DFT results

PtAl (P213), freestanding 0.56-nm-thick (111)-oriented thin film, asymmetric slab of 8 atomic layers, Pt-terminated top surface cut 0.87 Å above the next Al layer, T = 300 K, transport along [10-1] by PBEsol on rescaled r2SCAN geometries (remark: not checked against measurements) → ballistic Landauer conductance per width 3.28 G₀/nm, ballistic electrical conductance divided by cross-section area 0.452 ×10¹⁵ S/m², (G_bal/A)/(G_bal/A)_bulk 2.23, (σ/τ)/(σ/τ)_bulk at equal constant τ 1.67
osmium (P63/mmc), freestanding 1.1-nm-thick (11-20)-oriented thin film, 8-layer slab at 300 K, current in the [1-100] direction by RPBE on rescaled r2SCAN geometries (remark: not checked against measurements; the relaxation wasn't fully converged; functionals differ widely on its moments) → ballistic conductance per width G/W at -0.2 eV relative to the Fermi level 9.71 G₀/nm, ballistic conductance per width G/W at -0.1 eV relative to the Fermi level 9.83 G₀/nm, ballistic conductance per width G/W at +0.1 eV relative to the Fermi level 10.7 G₀/nm, ballistic conductance per width G/W at +0.2 eV relative to the Fermi level 9.99 G₀/nm
Rh (Fm-3m), free-standing 3.08 nm thick (111) film, 14 atomic layers, 300 K, current along [10-1] by PBEsol on rescaled r2SCAN geometries (remark: not checked against measurements; functionals differ widely on its moments) → ballistic conductance per width G/W at -0.2 eV relative to the Fermi level 76.8 G₀/nm, ballistic conductance per width G/W at -0.1 eV relative to the Fermi level 74.6 G₀/nm, ballistic conductance per width G/W at +0.1 eV relative to the Fermi level 74.0 G₀/nm, ballistic conductance per width G/W at +0.2 eV relative to the Fermi level 74.7 G₀/nm
wolfram (Im-3m), freestanding 0.9-nm-thick (110)-oriented thin film, 4-layer slab at 300 K, current in the [001] direction by PBEsol + non-self-consistent spin-orbit coupling on rescaled r2SCAN geometries (remark: not checked against measurements) → ballistic conductance per width G/W at -0.2 eV relative to the Fermi level 14.9 G₀/nm, ballistic conductance per width G/W at -0.1 eV relative to the Fermi level 15.2 G₀/nm, ballistic conductance per width G/W at +0.1 eV relative to the Fermi level 16.0 G₀/nm, ballistic conductance per width G/W at +0.2 eV relative to the Fermi level 15.9 G₀/nm
aluminium (Fm-3m), freestanding 1.79-nm-thick (100)-oriented thin film, 9-layer slab at 300 K, current in the [011] direction by RPBE on rescaled r2SCAN geometries (remark: not checked against measurements) → ballistic Landauer conductance per width 32.1 G₀/nm, ballistic electrical conductance divided by cross-section area 1.36 ×10¹⁵ S/m², (G_bal/A)/(G_bal/A)_bulk 0.944, (σ/τ)/(σ/τ)_bulk at equal constant τ 0.879
molybdenum (Im-3m), freestanding 0.22-nm-thick (110)-oriented thin film, 1 monolayer, 300 K, transport along [1-1-1] by PBEsol on rescaled r2SCAN geometries (remark: not checked against measurements; the relaxation wasn't fully converged; functionals differ widely on its moments) → ballistic conductance per width G/W at -0.2 eV relative to the Fermi level 10.0 G₀/nm, ballistic conductance per width G/W at -0.1 eV relative to the Fermi level 10.6 G₀/nm, ballistic conductance per width G/W at +0.1 eV relative to the Fermi level 11.0 G₀/nm, ballistic conductance per width G/W at +0.2 eV relative to the Fermi level 11.2 G₀/nm
platinum (Fm-3m), freestanding 0.39-nm-thick (100)-oriented thin film, 2-layer slab at 300 K, current in the [011] direction by RPBE on rescaled PBEsol geometries (remark: not checked against measurements) → ballistic Landauer conductance per width 8.16 G₀/nm, ballistic electrical conductance divided by cross-section area 1.58 ×10¹⁵ S/m², (G_bal/A)/(G_bal/A)_bulk 0.788, (σ/τ)/(σ/τ)_bulk at equal constant τ 0.569
IrAl (Pm-3m), freestanding 2.33-nm-thick (110)-oriented thin film, 11-layer slab at 300 K, current in the [1-10] direction by RPBE on rescaled r2SCAN geometries (remark: not checked against measurements) → ballistic Landauer conductance per width 8.11 G₀/nm, ballistic electrical conductance divided by cross-section area 0.266 ×10¹⁵ S/m², (G_bal/A)/(G_bal/A)_bulk 0.829, (σ/τ)/(σ/τ)_bulk at equal constant τ 0.664
MoP (P-6m2), free-standing 1.75 nm thick (0001) film, 11 atomic layers, both faces Mo-terminated, with 5.5 H atoms/nm² adsorbed in an ordered layer on the top face, 300 K, current along [11-20] by r²SCAN (remark: not checked against measurements) → ballistic Landauer conductance per width 11.9 G₀/nm, ballistic electrical conductance divided by cross-section area 0.527 ×10¹⁵ S/m², (G_bal/A)/(G_bal/A)_bulk 0.879, (σ/τ)/(σ/τ)_bulk at equal constant τ 0.519, ballistic conductance relative to the clean film along the same crystal direction 0.952
tantalum mononitride (P-6m2), freestanding 1.3-nm-thick (0001)-oriented thin film, conduction along [11-20] at 300 K, 9 layers of atoms, each face ending in tantalum by PBEsol + non-self-consistent spin-orbit coupling on rescaled r2SCAN geometries (remark: not checked against measurements; functionals differ widely on its moments) → ballistic Landauer conductance per width 8.18 G₀/nm, ballistic electrical conductance divided by cross-section area 0.490 ×10¹⁵ S/m², (G_bal/A)/(G_bal/A)_bulk 25.8, (σ/τ)/(σ/τ)_bulk at equal constant τ 25.2
vanadium disilicide (P6222), freestanding 0.84-nm-thick (0001)-oriented thin film, 4-layer slab at 300 K, current in the [10-10] direction by PBEsol on rescaled r2SCAN geometries (remark: not checked against measurements) → ballistic conductance per width G/W at -0.2 eV relative to the Fermi level 4.84 G₀/nm, ballistic conductance per width G/W at -0.1 eV relative to the Fermi level 4.94 G₀/nm, ballistic conductance per width G/W at +0.1 eV relative to the Fermi level 4.91 G₀/nm, ballistic conductance per width G/W at +0.2 eV relative to the Fermi level 4.48 G₀/nm
iridium (Fm-3m), freestanding 2.32-nm-thick (110)-oriented thin film, 17-layer slab at 300 K, current in the [1-10] direction by PBEsol on rescaled r2SCAN geometries (remark: not checked against measurements) → ballistic Landauer conductance per width 46.7 G₀/nm, ballistic electrical conductance divided by cross-section area 1.57 ×10¹⁵ S/m², (G_bal/A)/(G_bal/A)_bulk 0.768, (σ/τ)/(σ/τ)_bulk at equal constant τ 0.582
zirconium mononitride (Fm-3m), freestanding 0.66-nm-thick (111)-oriented thin film, conduction along [10-1] at 300 K, 5 layers of atoms, each face ending in zirconium by PBEsol on rescaled r2SCAN geometries (remark: not checked against measurements) → ballistic conductance per width G/W at -0.2 eV relative to the Fermi level 8.25 G₀/nm, ballistic conductance per width G/W at -0.1 eV relative to the Fermi level 7.96 G₀/nm, ballistic conductance per width G/W at +0.1 eV relative to the Fermi level 3.96 G₀/nm, ballistic conductance per width G/W at +0.2 eV relative to the Fermi level 5.54 G₀/nm
copper dialuminide (I4/mcm), freestanding 0.71-nm-thick (110)-oriented thin film, 7 atomic planes, Al termination top and bottom, bulk-truncated d_12(Al–Cu) = 0.77 Å, 300 K, I ∥ [001] by RPBE on rescaled r2SCAN geometries (remark: not checked against measurements) → ballistic Landauer conductance per width 9.05 G₀/nm, ballistic electrical conductance divided by cross-section area 0.973 ×10¹⁵ S/m², (G_bal/A)/(G_bal/A)_bulk 0.862, (σ/τ)/(σ/τ)_bulk at equal constant τ 0.699
RuAl (Pm-3m), free-standing 0.63 nm thick (110) film, 3 atomic layers, with 7.9 F atoms/nm² adsorbed in an ordered layer on the top face, 300 K, current along [001] by PBEsol on rescaled r2SCAN geometries (remark: not checked against measurements) → ballistic conductance per width G/W at -0.2 eV relative to the Fermi level 10.9 G₀/nm, ballistic conductance per width G/W at -0.1 eV relative to the Fermi level 9.35 G₀/nm, ballistic conductance per width G/W at +0.1 eV relative to the Fermi level 7.46 G₀/nm, ballistic conductance per width G/W at +0.2 eV relative to the Fermi level 7.08 G₀/nm
platinum monosilicide (Pnma), freestanding 1.12-nm-thick (100)-oriented thin film, 16 atomic planes, Si termination top and bottom, bulk-truncated d_12(Si–Pt) = 0.96 Å, 300 K, I ∥ [001] by r²SCAN (remark: not checked against measurements) → ballistic Landauer conductance per width 3.30 G₀/nm, ballistic electrical conductance divided by cross-section area 0.228 ×10¹⁵ S/m², (G_bal/A)/(G_bal/A)_bulk 0.582, (σ/τ)/(σ/τ)_bulk at equal constant τ 0.382
nickel monosilicide (Pnma), freestanding 0.67-nm-thick (010)-oriented thin film, 4 atomic layers thick, top surface covered by an ordered nitrogen overlayer at 3.5 atoms nm⁻², T = 300 K, current ∥ [001] by r²SCAN (remark: not checked against measurements) → ballistic Landauer conductance per width 2.77 G₀/nm, ballistic electrical conductance divided by cross-section area 0.322 ×10¹⁵ S/m², (G_bal/A)/(G_bal/A)_bulk 0.640, (σ/τ)/(σ/τ)_bulk at equal constant τ 0.337, ballistic conductance relative to the clean film along the same crystal direction 0.658
Al3Sc (Pm-3m), free-standing 0.61 nm thick (100) film, 3 atomic layers, both faces Al-terminated, 300 K, current along [010] by RPBE on rescaled r2SCAN geometries (remark: not checked against measurements) → ballistic Landauer conductance per width 5.66 G₀/nm, ballistic electrical conductance divided by cross-section area 0.707 ×10¹⁵ S/m², (G_bal/A)/(G_bal/A)_bulk 1.23, (σ/τ)/(σ/τ)_bulk at equal constant τ 0.885
cobalt monosilicide (P213), freestanding 0.66-nm-thick (100)-oriented thin film, 12 atomic planes, top and bottom Co/Si-terminated and truncated 0.87 Å above the next Co/Si plane, ordered F adatoms on the top face at a coverage of 5.2 nm⁻², 300 K, in-plane transport along the less conducting <100> axis by PBEsol on rescaled r2SCAN geometries (remark: not checked against measurements; functionals differ widely on its moments) → ballistic conductance per width G/W at -0.2 eV relative to the Fermi level 1.55 G₀/nm, ballistic conductance per width G/W at -0.1 eV relative to the Fermi level 1.72 G₀/nm, ballistic conductance per width G/W at +0.1 eV relative to the Fermi level 3.24 G₀/nm, ballistic conductance per width G/W at +0.2 eV relative to the Fermi level 3.09 G₀/nm
niobium disilicide (P6222), freestanding 0.37-nm-thick (10-10)-oriented thin film, atomic layers: 5, termination: Si on both faces, as-cut spacing to next Si layer: 0.66 Å, temperature: 300 K, transport direction: [1-210] by RPBE on rescaled r2SCAN geometries (remark: not checked against measurements; very sensitive to the Fermi level) → ballistic conductance per width G/W at -0.2 eV relative to the Fermi level 2.91 G₀/nm, ballistic conductance per width G/W at -0.1 eV relative to the Fermi level 2.56 G₀/nm, ballistic conductance per width G/W at +0.1 eV relative to the Fermi level 3.38 G₀/nm, ballistic conductance per width G/W at +0.2 eV relative to the Fermi level 3.19 G₀/nm
titanium disilicide (Fddd), freestanding 1.7-nm-thick (001)-oriented thin film, cell axes a, b, c in order of increasing length, atomic layers: 8, temperature: 300 K, transport direction: [1-10] by r²SCAN (remark: not checked against measurements) → ballistic Landauer conductance per width 10.2 G₀/nm, ballistic electrical conductance divided by cross-section area 0.466 ×10¹⁵ S/m², (G_bal/A)/(G_bal/A)_bulk 0.748, (σ/τ)/(σ/τ)_bulk at equal constant τ 0.490
WSi2 (I4/mmm), free-standing 0.68 nm thick (110) film, 3 atomic layers, with 5.6 O atoms/nm² adsorbed in an ordered layer on the top face, 300 K, current along [1-1-1] by r²SCAN (remark: not checked against measurements) → ballistic conductance per width G/W at -0.2 eV relative to the Fermi level 7.24 G₀/nm, ballistic conductance per width G/W at -0.1 eV relative to the Fermi level 7.16 G₀/nm, ballistic conductance per width G/W at +0.1 eV relative to the Fermi level 4.39 G₀/nm, ballistic conductance per width G/W at +0.2 eV relative to the Fermi level 3.65 G₀/nm
RhSi (Pnma), free-standing 0.32 nm thick (001) film, 4 atomic layers, both faces Si-terminated and cut 0.93 Å above the next Rh layer, 300 K, current along [010] by RPBE on rescaled r2SCAN geometries (remark: not checked against measurements; the relaxation wasn't fully converged; functionals differ widely on its moments) → ballistic Landauer conductance per width 4.39 G₀/nm, ballistic electrical conductance divided by cross-section area 1.05 ×10¹⁵ S/m², (G_bal/A)/(G_bal/A)_bulk 2.89, (σ/τ)/(σ/τ)_bulk at equal constant τ 2.04, percentage of ballistic conductance carried by majority-spin electrons 47 %
nickel monoaluminide (Pm-3m), freestanding 0.72-nm-thick (100)-oriented thin film, 5 atomic planes, Al termination on each side, ordered Cl adsorption on the top surface at 6.1 atoms nm⁻², [011] transport at 300 K by RPBE on rescaled r2SCAN geometries (remark: not checked against measurements) → ballistic conductance per width G/W at -0.2 eV relative to the Fermi level 9.14 G₀/nm, ballistic conductance per width G/W at -0.1 eV relative to the Fermi level 8.62 G₀/nm, ballistic conductance per width G/W at +0.1 eV relative to the Fermi level 8.62 G₀/nm, ballistic conductance per width G/W at +0.2 eV relative to the Fermi level 9.25 G₀/nm